First-principles data

Compound  Space group  System  Method  Remark  Result
monoclinic hafnia  P2$_{1}$/c  Al atom occupying a Hf lattice site next to the Cu interstitial, q = 0  r2SCAN  such values missed their lab check  oxygen 1s initial-state core-level shift (CLS) in binding energy with respect to the pristine crystal, for the one atom with the lower value among 2 inequivalent types 1.7 Å from the center of the defect 0.12 eV; initial-state ΔE$_{B}$(O 1s) w.r.t. perfect crystal (one atom at r = 1.7 Å from defect center, higher-valued of 2 site types at this r) 0.18 eV; ΔE$_{B}$(O 1s) w.r.t. perfect bulk (initial-state approx., 1 atom, 2.0 Å from defect center) 0.06 eV; oxygen 1s initial-state core-level shift (CLS) in binding energy with respect to the pristine crystal, for the one atom with the lower value among 2 inequivalent types 2.6 Å from the center of the defect -0.65 eV; initial-state ΔE$_{B}$(O 1s) w.r.t. perfect crystal (one atom at r = 2.6 Å from defect center, higher-valued of 2 site types at this r) -0.02 eV; initial-state O 1s BE shift vs. the perfect crystal (avg. of 2 atoms, 2.8 Å from defect center) -0.09 eV
alpha-aluminum oxide  R$\bar{3}$c  Ca atom occupying an Al lattice site next to the Cu interstitial, q = 0  r2SCAN  such values missed their lab check  initial-state O 1s BE shift vs. the perfect crystal (avg. of 3 atoms, 1.7 Å from defect center) -0.30 eV; initial-state O 1s BE shift vs. the perfect crystal (avg. of 3 atoms, 2.3 Å from defect center) 0.34 eV; initial-state O 1s BE shift vs. the perfect crystal (avg. of 3 atoms, 3.5 Å from defect center) -0.88 eV; initial-state O 1s BE shift vs. the perfect crystal (avg. of 3 atoms, 4.1 Å from defect center) 0.45 eV; initial-state O 1s BE shift vs. the perfect crystal (avg. of 2 atoms, 5.0 Å from defect center) -0.36 eV